Computed values

## LuVO<sub>3</sub> perovskite
HSE06 results
ΔH<sub>f</sub>: -3.24 eV/atom

## Ca<sub>3</sub>B<sub>2</sub>O<sub>4</sub>F<sub>4</sub> (space group C2, no. 5)
r2SCAN results
ΔH<sub>f</sub>: -3.50 eV/atom

## Cs<sub>2</sub>LiAlF<sub>6</sub> (space group Fm-3m, no. 225)
PBE0 results
ΔH<sub>f</sub>: -3.24 eV/atom

## Ir<sub>2</sub>Pt<sub>5</sub>B (space group P-6m2, no. 187)
r2SCAN results
ΔH<sub>f</sub>: -0.06 eV/atom

## KBaVP<sub>2</sub> (space group C2/m, no. 12)
r2SCAN results
ΔH<sub>f</sub>: -0.88 eV/atom

## ThTe2Se (space group P21/m)
r2SCAN results
ΔH<sub>f</sub>: -1.36 eV/atom

## La<sub>2</sub>SnS<sub>5</sub> (space group Pbam, no. 55)
r2SCAN results
ΔH<sub>f</sub>: -1.79 eV/atom

## VCo2 (space group Pnma)
PBEsol results
ΔH<sub>f</sub>: -0.19 eV/atom

## Hf<sub>2</sub>ReFe (space group Fm-3m, no. 225)
r2SCAN results
ΔH<sub>f</sub>: -0.22 eV/atom

## NaNd<sub>2</sub>RuO<sub>6</sub> (space group P2<sub>1</sub>/c, no. 14)
r2SCAN results
ΔH<sub>f</sub>: -2.60 eV/atom

## Gd3SbO7 (space group Cmcm)
r2SCAN results
ΔH<sub>f</sub>: -3.16 eV/atom

## CoVO<sub>3</sub>(PO<sub>4</sub>) (space group P2<sub>1</sub>, no. 4)
r²SCAN+U results
ΔH<sub>f</sub>: -1.82 eV/atom

## Rb<sub>2</sub>KAu<sub>7</sub> (space group P3m1, no. 156)
r2SCAN results
ΔH<sub>f</sub>: -0.28 eV/atom

## elpasolite Cs<sub>2</sub>NaYbBr<sub>6</sub>
r2SCAN results
ΔH<sub>f</sub>: -2.00 eV/atom

## K<sub>2</sub>LiCrBr<sub>6</sub> (space group P-3m1, no. 164)
r²SCAN+rVV10 results
ΔH<sub>f</sub>: -1.57 eV/atom

## NaRuO3 (space group Pnna)
r2SCAN results
ΔH<sub>f</sub>: -1.33 eV/atom

## Na<sub>3</sub>P<sub>2</sub>S<sub>6</sub>Cl (space group P1, no. 1)
r²SCAN+rVV10 results
ΔH<sub>f</sub>: -0.86 eV/atom

## Na<sub>2</sub>MgGeO<sub>4</sub> (space group Pc, no. 7)
r2SCAN results
ΔH<sub>f</sub>: -2.21 eV/atom

## Ba<sub>3</sub>MoO<sub>6</sub> (space group P2<sub>1</sub>/c, no. 14)
r2SCAN results
ΔH<sub>f</sub>: -2.79 eV/atom

## TaNbCo<sub>4</sub>In<sub>2</sub> (space group P4/mmm, no. 123)
r2SCAN results
ΔH<sub>f</sub>: -0.10 eV/atom

## barium zirconium trisulfide (BaZrS<sub>3</sub>) (space group Cmc2<sub>1</sub>, no. 36)
r2SCAN results
ΔH<sub>f</sub>: -2.07 eV/atom

## Pb2Fe2O5 (space group I-4m2)
r²SCAN+U results
ΔH<sub>f</sub>: -1.46 eV/atom

## Th<sub>2</sub>Ni<sub>2</sub>Sn (space group Cmmm, no. 65)
r2SCAN results
ΔH<sub>f</sub>: -0.59 eV/atom

## Mn2MoO5 (space group I41/amd)
r²SCAN+U+rVV10 results
ΔH<sub>f</sub>: -1.92 eV/atom

## ordered NbI<sub>3.5</sub>Cl<sub>0.5</sub> (space group Cc, no. 9)
r²SCAN+D4 results
ΔH<sub>f</sub>: -0.71 eV/atom

## calcite calcium carbonate (space group R-3c, no. 167)
r²SCAN+rVV10 results
ΔH<sub>f</sub>: -2.47 eV/atom
observed: formation enthalpy = -1207 kJ/mol (marble (calcite), 298 K)

## TiCrB<sub>2</sub> (space group Amm2, no. 38)
r2SCAN results
ΔH<sub>f</sub>: -0.72 eV/atom

## LaBe<sub>3</sub>As<sub>3</sub> (space group P-31m, no. 162)
r2SCAN results
ΔH<sub>f</sub>: -0.66 eV/atom

## Li<sub>5</sub>Cr<sub>2</sub>H<sub>13</sub> (space group P1, no. 1)
r2SCAN results
ΔH<sub>f</sub>: -0.20 eV/atom

## CsMg2F5 (space group Imma)
r2SCAN results
ΔH<sub>f</sub>: -3.48 eV/atom

## LiMgFeF<sub>6</sub> (space group P-31c, no. 163)
r2SCAN results
ΔH<sub>f</sub>: -3.14 eV/atom

## ordered Hf<sub>0.5</sub>Ti<sub>0.5</sub>Ni<sub>3</sub> (space group P4/mmm, no. 123)
r2SCAN results
ΔH<sub>f</sub>: -0.45 eV/atom